Simulation summary

PBEsol+U gives nickel tantalum fluoride (NiTaF6) (#123) (33% unlike-species pairs, P4/mmm ordering) a net magnetization of 0.25 μ_B/atom.

DFT-LDA predicts that RbMnS2 (I-4m2) (remark: not the ground state) has a net magnetization of 0.00 μ_B/atom.

GGA-PBEsol gives intermetallic Pd2Au3CoIn3 (#189) (under 5 GPa pressure) a net magnetization of 0.16 μ_B/atom.

DFT-LDA predicts that NpAsS (#129) (biaxial ε∥ = +1.5%, (001) plane) has a net magnetization of 1.20 μ_B/atom.